Simulation summary

gaseous ZrBr3, name: zirconium tribromide; ωB97X-D3(BJ); harmonic wavenumber (mode 1 of 6 in ascending order): 46 cm-1; harmonic wavenumber (mode 2 of 6 in ascending order): 56 cm-1; harmonic wavenumber (mode 3 of 6 in ascending order): 57 cm-1; harmonic wavenumber (mode 4 of 6 in ascending order): 230 cm-1; harmonic wavenumber (mode 5 of 6 in ascending order): 334 cm-1; harmonic wavenumber (mode 6 of 6 in ascending order): 334 cm-1
clean Si(111)-2×2 with adatoms, band of the symmetric B-H stretch of BH2 bonded to Si (one mode per cell) at the reacting site after the step BH3(g) → BH2* + H* (at an adatom and the nearest rest atom (bare Si and bare Si)), 1.5 nm² supercell; r²SCAN+rVV10 (remark: the product may have lower forms); harmonic wavenumber: 2557 cm-1; anharmonic wavenumber (Morse estimate): 2457 cm-1; harmonic wavenumber with D in place of H: 1851 cm-1